## NbSi2C3 in Imm2
vdW-DF-cx results
theoretical energy gap: 0.00 eV

## Cs2CaCl2IBr in Cmcm
revTPSS results
theoretical energy gap: 4.67 eV